At the DD-r2SCANH level, RbSe2Tb (space group R-3m) (r2SCAN+rVV10 optimized structure) (remark: 4f levels left out) shows a calculated Eg^dir of 4.15 eV.

According to PBE0, Ba4O10Ru3 (space group Cmce) has a calculated Eg^dir of 2.40 eV.

According to r2SCANh, Bi3O4Cl (space group C2/c) (on the r2SCAN structure) has a calculated Eg^dir of 3.69 eV.

According to B3LYP, Mg2Pb (space group Fm-3m) (on the r2SCAN structure) has a calculated Eg^dir of 1.05 eV.